Computed values

formula	space group	functional	result
triclinic Cu(SCN)2	P-1	r2SCAN+rVV10	electron mass (at 18° from b) 7.6 m_e; electron mass (at 18° from the normal to the bc plane) 22 m_e
triclinic C30H24N6	P-1	r2SCAN+rVV10	electron mass (along a) 1.4 m_e; electron mass (at 16° from the normal to the ab plane) 34 m_e
monoclinic CaAgScS3	P2_1/m	r2SCAN	electron mass (at 4° from a) 0.43 m_e; electron mass (along b) 0.44 m_e; electron mass (at 4° from the normal to the ab plane) 2.4 m_e
AlSe	C2/m	r2SCAN+rVV10	electron mass (at 2° from the normal to the bc plane) 0.38 m_e; electron mass (along b) 0.44 m_e; electron mass (at 2° from c) 0.72 m_e
Sr3Si4P6	P21/m	r2SCAN	electron mass (along a) 0.17 m_e; electron mass (along b) 1.6 m_e; electron mass (normal to the ab plane) 4.8 m_e
Lu2Cu2O5	Pna21	r2SCAN	electron mass (along b) 5.7 m_e; electron mass (along a) 8.1 m_e
monoclinic Zn2Ge2AsP3	C2	r2SCAN	electron mass (at 21° from the normal to the bc plane) 0.29 m_e; electron mass (at 21° from c) 0.36 m_e; electron mass (along b) 0.38 m_e
monoclinic Sr2Ti6O13	C2/m	r2SCAN+U	electron mass (along b) 5.4 m_e; electron mass (along a) 6.3 m_e; electron mass (normal to the ab plane) 20 m_e
monoclinic CaPdF5	C2/c	r2SCAN	electron mass (along b) 1.4 m_e; electron mass (at 7° from the normal to the bc plane) 5.4 m_e; electron mass (at 7° from c) 9.2 m_e
orthorhombic CsPbPO4	Pnma	r2SCAN	electron mass (along b) 0.78 m_e; electron mass (along a) 1.4 m_e; electron mass (along c) 1.6 m_e
monoclinic Tl2ThCl6	P2_1/c	r2SCAN+rVV10	electron mass (at 4° from c) 3.6 m_e; electron mass (along b) 10 m_e; electron mass (at 4° from the normal to the bc plane) 12 m_e
monoclinic Rb2UTe3	C2/m	r2SCAN+rVV10	electron mass (along a) 4.3 m_e; electron mass (along b) 6.2 m_e
monoclinic SrCaPb2Cl8	P2/m	r2SCAN+rVV10	electron mass (along b) 0.35 m_e; electron mass (at 12° from c) 0.97 m_e; electron mass (at 12° from the normal to the bc plane) 4.6 m_e
monoclinic Mn4(C2O4)(PO4)2·2H2O	P2_1/c	r2SCAN+U+rVV10	electron mass (along c) 31 m_e
rhombohedral NiTi(PO4)2	R3	r2SCAN+U	electron mass (in the ab plane) 41 m_e; electron mass (along c) 14 m_e
trigonal NiIrF6	P-31c	r2SCAN+U	electron mass (along c) 6.0 m_e